Simulation summary

Compound & Space group & Case & Theory & Remark & Conduction band minimum below the vacuum level [eV] & measured \\
\hline
MgPbSe$_{2}$ & R3m, no. 160 & (11$\bar{2}$0) face, 10.0 Å slab & HSE06 & - & 2.91 & - \\
Sn2HfSiO6 & R3 & sheet, 2 layers & HSE06 & doubtful & 2.07 & - \\
PoGa$_{2}$Se$_{4}$ & I4/m, no. 87 & (100) face, 11.3 Å slab & LAK & - & 4.56 & - \\
VSe$_{2}$ & - & freestanding sheet & EV93 & - & 4.76 & - \\
SrAs & Immm, no. 71 & (100) face, 9.1 Å slab & HSE06 & - & 2.37 & - \\
KNa$_{2}$Sb & Fm$\bar{3}$m, no. 225 & (110) face, 5.4 Å slab & r2SCAN & - & 1.97 & KNa2Sb (cubic, Fm-3m): electron affinity 1 eV (p-type photocathode) \\
MnSn2O2Cl2 & C2/m & sheet, 2 layers & r2SCAN & not the ground state & 3.43 & - \\
ordered In$_{1.5}$Al$_{0.5}$NAs & Cm, no. 8 & (010) face, 3.6 Å slab & PBEsol & - & 3.81 & - \\
GaAl$_{2}$PSb$_{2}$ & Imm2, no. 44 & (100) face, 6.3 Å slab & MS1 & - & 4.84 & - \\
SnSe2 & R-3m & sheet, 5 layers & HSE06+D3 & - & 5.31 & SnSe2 (P-3m1): electron affinity 5.18 eV (n-type) \\
CdZnS2 & Pmc21 & (010) surface, 13.8 Å film & PBEsol & - & 4.14 & - \\
AgCl & R3m & (11-20) surface, 10.4 Å film & HSE12 & - & 4.36 & AgCl (Fm-3m): electron affinity 3 eV \\